r2SCAN on HSE06 geometries predicts that interstitial Nb in diamond cubic Si in Fd-3m (charge 0, spin 1/2, about C3v symmetry, nucleus: Nb with 10 Si at 2.45 to 2.81 Å, part of the defect and with the most spin) (remark: transition-metal guests' couplings missed their lab check; sensitive to the k-mesh; the orbital term is left out, and may be large; in a test radical the isotropic part was over 25% off the all-electron value) has an A_dip(⁹³Nb) in the convention A∥ = A_iso + 2A_dip of 19.7 MHz.